Simulation summary

| formula | system | method | remark | share of the named motion in the band [%] |
|---|---|---|---|---|
| bare Al(111) | band of the rock of CH3 bonded to N (the highest in wavenumber of 4 such; one mode per cell) at the reacting site after the step SiMe3(NMe2) → SiMe3* + NMe2*, 1.1 nm² cell | r²SCAN+rVV10 | the product may have lower forms | 68 |
| α-cristobalite SiO2(101) with 4.9 single silanols per nm² | band of the skeletal bend at C bonded to O and Ru (mixed with the skeletal bend at Ru bonded to six C and O; bend of OH bonded to Ru and Si; the 3rd highest in wavenumber of 3 such; one mode per cell) at the reacting site after the step Ru(chd)(CO)3 → Ru(chd)(CO)2* + CO (chd = 1,3-cyclohexadiene), 1.6 nm² cell | r²SCAN+rVV10 | the product may have lower forms; less sure, as it couples to atoms that were held | 39 |
| AlN(10-10) with NH₂ and H coadsorbed one per site on all first-layer Al and N atoms respectively | band of the wag of NH2 bonded to Al (mixed with the rock of NH2 bonded to Al; the higher in wavenumber of 2 such; one mode per cell) at the reacting site before the step N-H* + N-Hf(NH2)3* → (N)2Hf(NH2)2* + NH3 (earlier: HfCl4 binds at N-H and loses Cl as HCl, then NH3 replaces the grafted group's Cl with NH2, releasing HCl (three times)), 0.9 nm² cell | r²SCAN+rVV10 | - | 30 |
| bare Mo(110) | band of the in-plane vibration of H bonded to three Mo (mixed with the up-and-down vibration of H bonded to three Mo; the higher in wavenumber of 2 such; one mode per cell) at the reacting site after the step SiHMe3 → SiMe3* + H*, 1.1 nm² cell | r²SCAN+rVV10 | the product may have lower forms | 63 |
| GaAs(110) with OH and H coadsorbed one per site on all first-layer Ga and As atoms respectively | band of the rock of CH3 bonded to Si (the highest in wavenumber of 3 such; 3 modes per cell) at the reacting site after the step O-H* + SiMe3(NMe2) → O-SiMe3* + HNMe2, 1.4 nm² cell | r²SCAN+rVV10 | the product may have lower forms | 73 |
| amorphous HfO2 with 6.7 OH per nm² | band of the bend of OH bonded to two Hf (mixed with the bend of OH bonded to Hf and Mo; the 3rd highest in wavenumber of 4 such; one mode per cell) at the reacting site after the step O-H* + MoO2Cl2 → O-MoO2Cl* + HCl, 1.2 nm² cell | r²SCAN+rVV10 | one small patch, and a learned potential made the glass; the product may have lower forms | 54 |
| θ-TaN(0001), with a full layer of NH in the places of the next N | band of the bend of NH bonded to three Ta (mixed with the symmetric Ta-N stretch of NH bonded to three Ta; the 2nd highest in wavenumber of 3 such; 10 modes per cell), 0.9 nm² cell | r²SCAN+rVV10 | an idealized termination | 76 |
| hydroxylated α-Al2O3(0001), with 15.3 bridging OH per nm² | band of the Si-Cl stretch of Cl bonded to Si (mixed with the motion of the slab's own bonds; one mode per cell) at the reacting site after the step O-H* + SiH2Cl2 → O-SiH2Cl* + HCl, 1.4 nm² cell | r²SCAN+rVV10 | the product may have lower forms; less sure, as it couples to atoms that were held | 50 |
| hydroxylated (-111)-oriented monoclinic ZrO₂ surface with 4.5 × 10¹⁴ bridging OH/cm² | band of the Zr-O stretch of O bonded to Hf and Zr (mixed with the antisymmetric Zr-O stretch of O bonded to Hf and three Zr; one mode per cell) at the reacting site after the step O-HfCl3* + H2O → O-HfCl2(OH)* + HCl (earlier: HfCl4 binds at O-H and loses Cl as HCl), 1.3 nm² cell | r²SCAN+rVV10 | the product may have lower forms; less sure, as it couples to atoms that were held | 54 |
| GaN(10-10) with NH₂ and H coadsorbed one per site on all first-layer Ga and N atoms respectively | band of the antisymmetric Hf-Cl stretch of Cl bonded to Hf (mixed with the skeletal bend at Ga bonded to four N; one mode per cell) at the reacting site after the step N-H* + HfCl4 → N-HfCl3* + HCl, 1.0 nm² cell | r²SCAN+rVV10 | the product may have lower forms; less sure, as it couples to atoms that were held | 62 |
| (NH₂ + H)/Si(100)-(2×1) with one pair on every dimer and all pairs oriented alike along the row | band of the rock of NH2 bonded to Hf and Si (mixed with the twist of NH2 bonded to Hf and Si; one mode per cell) at the reacting site after the step N-H* + Hf(NEtMe)4 → N-Hf(NEtMe)3* + HNEtMe, 1.2 nm² cell | r²SCAN+rVV10 | the product may have lower forms | 67 |